DFT results

| Crystal | Space group | Functional | Density [g/cm3] | Energy above the convex hull of competing phases [meV atom⁻¹] | experiment |
|---|---|---|---|---|---|
| vanadium(II) fluoride | P-31m | r2SCAN+U | 4.05 | 20 | VF2 (tetragonal, P42/mnm): density = 3960 kg/m³ |
| Ga2ZrTe4 | P-3m1 | r²SCAN | 5.47 | 6 | - |